With HSE06-D3(BJ)//r2SCAN+rVV10 with a ωB97M-V cluster correction, we obtain for the etch step (*O)SnF3 + HF(g) + H2O(g) → *OH + H2O(g) + SnF4(g) (HF breaking the last Sn-O back bond, with H2O as the proton's relay; once the site has reacted with 2 HF; Sn in place of the reacting Si atom; the site also has a dative bond to *OH) on (101) surface of α-cristobalite SiO2 with a single-silanol density of 4.9 nm⁻² (1.63 nm² cell) (remark: r2SCAN+rVV10 missed its lab check on barriers; a barrierless path may exist; a higher saddle may lie on the way; other bonds change too; the saddle covers only a later part of the step; the saddle covers only part of the step) a reverse barrier (from the adsorbed products) of 0.59 eV.